Computed values

Crystal & Space group & Functional & Remark & Result \\
\hline
Hf$_{5}$N$_{6}$V & C2/m & r2SCAN meta-GGA & - & 46 component of the elastic stiffness tensor in Voigt notation 44.5 GPa \\
Ir$_{2}$ZnZr$_{3}$ & Pmma & r2SCAN meta-GGA & elastically unstable & 44 component of the elastic stiffness tensor in Voigt notation -7.6 GPa; 55 component of the elastic stiffness tensor in Voigt notation 49.6 GPa; 66 component of the elastic stiffness tensor in Voigt notation 63.3 GPa \\
C$_{8}$H$_{10}$N$_{4}$Se$_{2}$ & C2/c & r²SCAN+rVV10 & - & 46 component of the elastic stiffness tensor in Voigt notation 0.7 GPa \\
Pd$_{6}$Pt$_{2}$V & Fmmm & r2SCAN meta-GGA & - & 11 component of the elastic stiffness tensor in Voigt notation 263 GPa; 12 component of the elastic stiffness tensor in Voigt notation 183 GPa; 13 component of the elastic stiffness tensor in Voigt notation 192 GPa; 22 component of the elastic stiffness tensor in Voigt notation 268 GPa; 23 component of the elastic stiffness tensor in Voigt notation 178 GPa; 33 component of the elastic stiffness tensor in Voigt notation 257 GPa \\
C$_{2}$H$_{8}$CdCl$_{2}$N$_{4}$S$_{2}$ & Pmn2$_{1}$ & r²SCAN+rVV10 & - & 11 component of the elastic stiffness tensor in Voigt notation 49.9 GPa; 12 component of the elastic stiffness tensor in Voigt notation 16.9 GPa; 13 component of the elastic stiffness tensor in Voigt notation 11.9 GPa; 22 component of the elastic stiffness tensor in Voigt notation 48.9 GPa; 23 component of the elastic stiffness tensor in Voigt notation 5.6 GPa; 33 component of the elastic stiffness tensor in Voigt notation 21.8 GPa \\
InAlN2 & Pna21 & r2SCAN meta-GGA & - & 44 component of the elastic stiffness tensor in Voigt notation 82.6 GPa; 55 component of the elastic stiffness tensor in Voigt notation 78.1 GPa; 66 component of the elastic stiffness tensor in Voigt notation 93.0 GPa \\
Ba$_{3}$LaS$_{4}$ & P2/c & r²SCAN+rVV10 & - & 11 component of the elastic stiffness tensor in Voigt notation 94.0 GPa; 12 component of the elastic stiffness tensor in Voigt notation 30.0 GPa; 13 component of the elastic stiffness tensor in Voigt notation 42.1 GPa; 22 component of the elastic stiffness tensor in Voigt notation 94.5 GPa; 23 component of the elastic stiffness tensor in Voigt notation 41.4 GPa; 33 component of the elastic stiffness tensor in Voigt notation 81.5 GPa \\
CeS$_{6}$Tm$_{3}$ & P2$_{1}$/m & r2SCAN meta-GGA & - & 46 component of the elastic stiffness tensor in Voigt notation 1.8 GPa \\
Ni5B16 & Pmma & r2SCAN meta-GGA & - & 11 component of the elastic stiffness tensor in Voigt notation 468 GPa; 12 component of the elastic stiffness tensor in Voigt notation 145 GPa; 13 component of the elastic stiffness tensor in Voigt notation 148 GPa; 22 component of the elastic stiffness tensor in Voigt notation 453 GPa; 23 component of the elastic stiffness tensor in Voigt notation 163 GPa; 33 component of the elastic stiffness tensor in Voigt notation 446 GPa \\
CrMo$_{2}$Pd$_{8}$ & C2/m & r2SCAN meta-GGA & - & 11 component of the elastic stiffness tensor in Voigt notation 302 GPa; 12 component of the elastic stiffness tensor in Voigt notation 162 GPa; 13 component of the elastic stiffness tensor in Voigt notation 112 GPa; 22 component of the elastic stiffness tensor in Voigt notation 256 GPa; 23 component of the elastic stiffness tensor in Voigt notation 162 GPa; 33 component of the elastic stiffness tensor in Voigt notation 302 GPa \\
ordered Ba$_{0.5}$Sr$_{0.5}$ZnSn & P-3m1 & r2SCAN meta-GGA & - & 11 component of the elastic stiffness tensor in Voigt notation 102 GPa; 12 component of the elastic stiffness tensor in Voigt notation 19.5 GPa; 13 component of the elastic stiffness tensor in Voigt notation 22.5 GPa; 33 component of the elastic stiffness tensor in Voigt notation 53.3 GPa; 44 component of the elastic stiffness tensor in Voigt notation 28.6 GPa; 14 component of the elastic stiffness tensor in Voigt notation 2.9 GPa \\
Ca$_{4}$InMg & C2/m & r2SCAN meta-GGA & - & 11 component of the elastic stiffness tensor in Voigt notation 38.5 GPa; 12 component of the elastic stiffness tensor in Voigt notation 22.0 GPa; 13 component of the elastic stiffness tensor in Voigt notation 13.6 GPa; 22 component of the elastic stiffness tensor in Voigt notation 39.7 GPa; 23 component of the elastic stiffness tensor in Voigt notation 12.8 GPa; 33 component of the elastic stiffness tensor in Voigt notation 49.5 GPa \\
La$_{3}$Zn$_{11}$ & Immm & r2SCAN meta-GGA & - & 11 component of the elastic stiffness tensor in Voigt notation 135 GPa; 12 component of the elastic stiffness tensor in Voigt notation 54.0 GPa; 13 component of the elastic stiffness tensor in Voigt notation 34.1 GPa; 22 component of the elastic stiffness tensor in Voigt notation 107 GPa; 23 component of the elastic stiffness tensor in Voigt notation 55.9 GPa; 33 component of the elastic stiffness tensor in Voigt notation 111 GPa \\
TiPd4Cu & C2/m & r2SCAN meta-GGA & - & 46 component of the elastic stiffness tensor in Voigt notation -0.1 GPa \\
BaGe$_{2}$InMg & I-4m2 & r2SCAN meta-GGA & - & 11 component of the elastic stiffness tensor in Voigt notation 97.0 GPa; 12 component of the elastic stiffness tensor in Voigt notation 21.0 GPa; 13 component of the elastic stiffness tensor in Voigt notation 33.1 GPa; 33 component of the elastic stiffness tensor in Voigt notation 66.3 GPa; 44 component of the elastic stiffness tensor in Voigt notation 22.1 GPa; 66 component of the elastic stiffness tensor in Voigt notation 32.4 GPa \\
Ca$_{2}$RuSn$_{2}$ & C2/m & r2SCAN meta-GGA & - & 44 component of the elastic stiffness tensor in Voigt notation 30.2 GPa; 55 component of the elastic stiffness tensor in Voigt notation 26.6 GPa; 66 component of the elastic stiffness tensor in Voigt notation 31.8 GPa; 15 component of the elastic stiffness tensor in Voigt notation 0.8 GPa; 25 component of the elastic stiffness tensor in Voigt notation 5.0 GPa; 35 component of the elastic stiffness tensor in Voigt notation -0.4 GPa \\
BrO$_{4}$TmW & P-1 & r2SCAN meta-GGA & - & 44 component of the elastic stiffness tensor in Voigt notation 17.8 GPa; 55 component of the elastic stiffness tensor in Voigt notation 26.9 GPa; 66 component of the elastic stiffness tensor in Voigt notation 20.4 GPa; 14 component of the elastic stiffness tensor in Voigt notation 1.3 GPa; 15 component of the elastic stiffness tensor in Voigt notation 3.4 GPa; 16 component of the elastic stiffness tensor in Voigt notation 3.3 GPa \\
Sr2Mn3O8 & C2/m & r²SCAN+U & - & 44 component of the elastic stiffness tensor in Voigt notation 75.0 GPa; 55 component of the elastic stiffness tensor in Voigt notation 74.2 GPa; 66 component of the elastic stiffness tensor in Voigt notation 23.7 GPa; 15 component of the elastic stiffness tensor in Voigt notation 2.1 GPa; 25 component of the elastic stiffness tensor in Voigt notation 3.3 GPa; 35 component of the elastic stiffness tensor in Voigt notation -7.2 GPa \\
YAlGeO5 & Pbam & r2SCAN meta-GGA & - & 44 component of the elastic stiffness tensor in Voigt notation 87.5 GPa; 55 component of the elastic stiffness tensor in Voigt notation 112 GPa; 66 component of the elastic stiffness tensor in Voigt notation 118 GPa \\
double perovskite CeIrO$_{6}$Sr$_{2}$ & - & r2SCAN meta-GGA & - & 11 component of the elastic stiffness tensor in Voigt notation 213 GPa; 12 component of the elastic stiffness tensor in Voigt notation 145 GPa; 13 component of the elastic stiffness tensor in Voigt notation 102 GPa; 22 component of the elastic stiffness tensor in Voigt notation 214 GPa; 23 component of the elastic stiffness tensor in Voigt notation 89.5 GPa; 33 component of the elastic stiffness tensor in Voigt notation 262 GPa \\
ordered NiGa$_{0.75}$Al$_{0.25}$ & P4/mmm & r2SCAN meta-GGA & - & 11 component of the elastic stiffness tensor in Voigt notation 208 GPa; 12 component of the elastic stiffness tensor in Voigt notation 163 GPa; 13 component of the elastic stiffness tensor in Voigt notation 163 GPa; 33 component of the elastic stiffness tensor in Voigt notation 209 GPa; 44 component of the elastic stiffness tensor in Voigt notation 107 GPa; 66 component of the elastic stiffness tensor in Voigt notation 109 GPa \\
Ba$_{3}$Si$_{2}$Zn$_{4}$ & C2/m & r2SCAN meta-GGA & - & 11 component of the elastic stiffness tensor in Voigt notation 71.4 GPa; 12 component of the elastic stiffness tensor in Voigt notation 21.5 GPa; 13 component of the elastic stiffness tensor in Voigt notation 26.8 GPa; 22 component of the elastic stiffness tensor in Voigt notation 88.8 GPa; 23 component of the elastic stiffness tensor in Voigt notation 24.2 GPa; 33 component of the elastic stiffness tensor in Voigt notation 68.1 GPa \\
C15 TaV$_{2}$ & Fd-3m & r2SCAN meta-GGA & - & 11 component of the elastic stiffness tensor in Voigt notation 268 GPa; 12 component of the elastic stiffness tensor in Voigt notation 179 GPa; 44 component of the elastic stiffness tensor in Voigt notation 25.6 GPa \\
BCuHg$_{2}$Se$_{4}$ & I-4 & r2SCAN meta-GGA & - & 11 component of the elastic stiffness tensor in Voigt notation 92.9 GPa; 12 component of the elastic stiffness tensor in Voigt notation 56.7 GPa; 13 component of the elastic stiffness tensor in Voigt notation 56.1 GPa; 33 component of the elastic stiffness tensor in Voigt notation 78.9 GPa; 44 component of the elastic stiffness tensor in Voigt notation 33.4 GPa; 66 component of the elastic stiffness tensor in Voigt notation 33.1 GPa \\
GeNiY$_{2}$ & P2$_{1}$/m & r2SCAN meta-GGA & - & 46 component of the elastic stiffness tensor in Voigt notation 1.2 GPa \\
Ca$_{3}$In$_{2}$Pd$_{4}$ & C2/m & r2SCAN meta-GGA & - & 46 component of the elastic stiffness tensor in Voigt notation 3.6 GPa \\
La2MgAg & P4/mmm & r2SCAN meta-GGA & - & 11 component of the elastic stiffness tensor in Voigt notation 72.1 GPa; 12 component of the elastic stiffness tensor in Voigt notation 15.0 GPa; 13 component of the elastic stiffness tensor in Voigt notation 37.7 GPa; 33 component of the elastic stiffness tensor in Voigt notation 53.0 GPa; 44 component of the elastic stiffness tensor in Voigt notation 30.0 GPa; 66 component of the elastic stiffness tensor in Voigt notation 7.4 GPa \\
AlHf$_{4}$Rh & I422 & r2SCAN meta-GGA & - & 11 component of the elastic stiffness tensor in Voigt notation 193 GPa; 12 component of the elastic stiffness tensor in Voigt notation 118 GPa; 13 component of the elastic stiffness tensor in Voigt notation 100 GPa; 33 component of the elastic stiffness tensor in Voigt notation 188 GPa; 44 component of the elastic stiffness tensor in Voigt notation 47.7 GPa; 66 component of the elastic stiffness tensor in Voigt notation 28.1 GPa \\
IrNi$_{3}$V & Cm & r2SCAN meta-GGA & - & 11 component of the elastic stiffness tensor in Voigt notation 391 GPa; 12 component of the elastic stiffness tensor in Voigt notation 220 GPa; 13 component of the elastic stiffness tensor in Voigt notation 154 GPa; 22 component of the elastic stiffness tensor in Voigt notation 331 GPa; 23 component of the elastic stiffness tensor in Voigt notation 195 GPa; 33 component of the elastic stiffness tensor in Voigt notation 372 GPa \\
CrPtRh & C2/m & r2SCAN meta-GGA & - & 11 component of the elastic stiffness tensor in Voigt notation 362 GPa; 12 component of the elastic stiffness tensor in Voigt notation 147 GPa; 13 component of the elastic stiffness tensor in Voigt notation 141 GPa; 22 component of the elastic stiffness tensor in Voigt notation 441 GPa; 23 component of the elastic stiffness tensor in Voigt notation 84.6 GPa; 33 component of the elastic stiffness tensor in Voigt notation 442 GPa \\
C$_{7}$H$_{4}$S$_{3}$ & C2/c & r²SCAN+rVV10 & - & 11 component of the elastic stiffness tensor in Voigt notation 17.5 GPa; 12 component of the elastic stiffness tensor in Voigt notation 13.2 GPa; 13 component of the elastic stiffness tensor in Voigt notation 7.6 GPa; 22 component of the elastic stiffness tensor in Voigt notation 16.5 GPa; 23 component of the elastic stiffness tensor in Voigt notation 4.3 GPa; 33 component of the elastic stiffness tensor in Voigt notation 32.6 GPa \\
MgNbPd$_{4}$ & C2/m & r2SCAN meta-GGA & - & 46 component of the elastic stiffness tensor in Voigt notation -18.4 GPa \\